Calculated properties

[r2SCAN meta-GGA] a regular Si-Si bond near the interface of SiO2 on Si(001) (model 3), 1.5 Å into the Si from interface 1, at a site bonded to 1 O + 3 Si (remark: one site in one model; one charge is only metastable; the same calculation in HSE06 missed its lab check): thermodynamic transition level ε(+2/0) relative to the Si valence band maximum = -0.91 eV
[HISS] an O vacancy near the interface of HfO2/SiO2 on Si(001), 3.5 Å into the amorphous HfO2 from interface 2, the first interface of SiO2 with HfO2, at a site bonded to 3 Hf (remark: one site in one model; one charge is only metastable; the defect moves or rebonds away from this site; a nearby site is lower; a lower state of another sort isn't counted; a lower structure may be missing; the same calculation in HSE06 missed its lab check): thermodynamic transition level ε(+2/+1) relative to the Si valence band maximum = 2.74 eV
[HSE06 hybrid DFT] an N dangling bond (backed by two Si) near the interface of Si4O5N2 on Si(001), 4.5 Å into the amorphous Si4O5N2 from interface 2 (remark: one site in one model; one charge is only metastable; this method missed its lab check): thermodynamic transition level ε(0/-1) relative to the Si valence band maximum = -0.35 eV
[HSE06 hybrid DFT] three-coordinate N bonded to three Si atoms in place of a dangling-bond Si near the HfO₂/Si(001) boundary, depth 0.6 Å in the Si, upper (001) face against HfO₂, interface 1 (remark: one site in one model; one charge is only metastable; this method missed its lab check): thermodynamic transition level ε(0/-1) relative to the Si valence band maximum = 1.38 eV, thermodynamic transition level ε(-1/-2) relative to the Si valence band maximum = 1.83 eV
[TASK] vacant N site with S introduced at the defect near the boundary between Si₃N₄ and (001)-oriented Si, at a depth of 0.1 Å in the Si from interface 1 (remark: one site in one model; the same calculation in HSE06 missed its lab check): thermodynamic transition level ε(+1/0) relative to the Si valence band maximum = 0.99 eV